- orthorhombic Al4ZrSiO10 in Amm2: optB86b-vdW (remark: doubtful: it includes the strain energy of another functional's geometry) energy relative to the composition-weighted average of Al2SiO5 and Al2ZrO5 in their Cmcm forms 21.17 meV atom⁻¹